Within r2SCAN+rVV10, a bilayer of GaSe-type GaInS2 (S-In-Ga-S from the bottom) on SnSe2 with its upper layer shifted 5/6 of the cell's long diagonal from AbC CaaC stacking (sites lettered from the bottom, anions in capitals, strained to a common lattice, AbC AbbA is at 1/3) (remark: not checked against measurements) is found to have an energy relative to AbC AbbA stacking of 45.14 meV per unit cell, a van der Waals gap (distance between facing atomic planes) of 3.513 Å and an electrostatic potential jump from the vacuum below to the vacuum above of 332.3 mV.